HSE06 hybrid DFT run on Np2CoNaS4 (Cmcm, orthorhombic) finished: computed lowest direct bandgap = 0.88 eV
r2SCAN meta-GGA run on AlIrSi (Amm2, orthorhombic) finished: bare Drude plasma energy = 4.70 eV, lowest principal unscreened plasma frequency = 3.59 eV, energy of the lowest plasmon mode = 20.89 eV, solar absorptance of an opaque sample = 51 %, daylight transmittance of a 10 nm film = 30 %, energy width ΔE of the hyperbolic window = 0.00 eV
r2SCAN meta-GGA run on BaTb2ZnO5 (Pnma) finished: formation energy = -3.17 eV per atom
r2SCAN meta-GGA run on In3Ag (P4/mmm, tetragonal) finished: product of resistivity and electron mean free path along the least favourable axis = 12.5 ×10⁻¹⁶ Ω m²
r²SCAN+rVV10 run on VEuKSe4 (P2_1/m, monoclinic) finished: avg. Bader charge (K) = 0.83 e, avg. Bader charge (Eu) = 1.54 e, avg. Bader charge (V) = 1.41 e, avg. Bader charge (Se) = -0.95 e
r2SCAN meta-GGA run on SnRu4Ta3 (Pmmm, orthorhombic) finished: R at λ = 450 nm = 55 %, R at λ = 550 nm = 56 %, R at λ = 633 nm = 51 %, R at λ = 650 nm = 51 %
r2SCAN meta-GGA run on SnBeAg2S4 (I-4, tetragonal) finished: hole effective mass in the ab plane = 1.4 m_e, hole effective mass along c = 1.3 m_e
r²SCAN+rVV10 run on Cs3TmAc2Se6 (C2/m) finished: electron band mass = 0.52 m_e